DFT results

At the HSE06 level, the (In_Ga + V_N) complex in wurtzite GaN (charge +2, spin 1/2, about Cs symmetry, nucleus: Ga with 3 N at 1.88 Å, 3.38 Å from the atom with the most spin) (remark: the isotropic part lacks core polarization) shows a ⁶⁹Ga isotropic hyperfine coupling of -43.8 MHz and a ⁶⁹Ga anisotropic hyperfine parameter b (A∥ = a + 2b) of 12.2 MHz.